Computed values

[hybrid DFT (HSE06)] MoPd3 (I4/mmm): theoretical Eg = 0.00 eV